Within TASK, hexagonal BMg3N3 is found to have a theoretical difference between the minimum direct gap and the fundamental gap with the TASK functional of 0.00 eV.

Within r²SCAN, TaNb6Sb (Pm-3) is found to have a net spin moment of 0.00 μB per atom.

ZnSbO3 (R3) was studied in r2SCAN+rVV10, where its net spin moment equals 0.00 μB per atom.

a CoNdSi2(111) slab (#63) (no spin) was studied in r²SCAN, where its surface energy σ equals 1.52 J m-2.